{"compound": "RaP2O6", "space_group": "P-31m", "method": "GGA-PBEsol", "remark": "doubtful", "directional harmonic mean hole mass ⟨1/m_h*⟩⁻¹ [mₑ]": 2.443}
{"compound": "tetragonal CaAl₃Zn", "space_group": "I4mm, no. 107", "system": "fixed CaMg₃Zn cell", "method": "BEEF-vdW", "computed energy band gap [eV]": 0.00}
{"compound": "ZrPd2O6", "space_group": "P-31m", "system": "+1% uniaxial strain along [1-100], other dimensions held", "method": "SevenNet-l3i5 (machine-learned potential)", "elastic strain energy [meV atom⁻¹]": 1.132, "uniaxial normal stress (compression negative) [GPa]": 3.050}
{"compound": "hexagonal Hf₃ZrNb₂N₆", "space_group": "P6̄m2, no. 187", "method": "MS-PBEl", "density of electronic states g(E) within roughly 0.4 eV on either side of the Fermi level [states/eV per atom]": 0.329}
{"compound": "tetragonal Cs₂ZrBr₅I", "space_group": "I4mm, no. 107", "system": "ε_biax = -1.6% in the (100) plane", "method": "rev-vdW-DF2", "elastic strain energy [meV atom⁻¹]": 1.711, "half-trace of the in-plane stress tensor (compression negative) [GPa]": -0.470}
{"compound": "monoclinic CsRbTl₂Hg₂S₄", "space_group": "P2, no. 3", "system": "(001) biaxial strain, ε_∥ = +1%, ε_⊥ = 0", "method": "r²SCAN", "lowest optical phonon frequency at Γ (imaginary shown as negative) [cm-1]": 10.93, "one-third of the trace of the high-frequency dielectric tensor": 4.490, "directionally averaged long-wavelength refractive index": 2.119}
{"compound": "hexagonal Hf₂TiS₃", "space_group": "P6̄2c, no. 190", "method": "rev-vdW-DF2", "remark": "doubtful: it includes the strain energy of another functional's geometry", "ΔE_f [eV atom⁻¹]": -1.74}
{"compound": "monoclinic In₂GaAlSe₄", "space_group": "C2, no. 5", "method": "LDA", "directional harmonic mean hole mass ⟨1/m_h*⟩⁻¹ [mₑ]": 0.529}
{"compound": "tetragonal Pt₂CuZn", "space_group": "I4/mmm, no. 139", "method": "optB86b-vdW", "remark": "doubtful: it includes the strain energy of another functional's geometry", "ΔE_f [eV atom⁻¹]": -0.36}
{"compound": "monoclinic Sr₂CrNbO₆", "space_group": "C2/m, no. 12", "system": "pressure: 4 GPa", "method": "r²SCAN", "remark": "not the ground state; without LO-TO splitting", "highest Γ-point phonon frequency [cm-1]": 851}
{"compound": "CaYIr4", "space_group": "F-43m", "system": "+3% biaxial strain in the (001) plane, other dimensions held", "method": "HSE06", "remark": "without LO-TO splitting", "highest Γ-point phonon frequency [cm-1]": 216}
{"compound": "tetragonal CdSnSe₂", "space_group": "P4/mmm, no. 123", "method": "r²SCAN", "crystal density [g/cm3]": 6.465, "average distance from each atom to its closest neighbor [Å]": 2.922, "unit cell dimension a [Å]": 4.135, "c-axis lattice parameter [Å]": 5.845, "mean Sn-site bond distance (CN = 6) [Å]": 2.923}